We ran HSE06 on Ni₇Mo (P6̄m2, #187) and found that its V/N is 11 Å3/atom. We ran PBEsol on GaCdHf₄N₂ (P6̄m2, #187) and found that its V/N is 16 Å3/atom.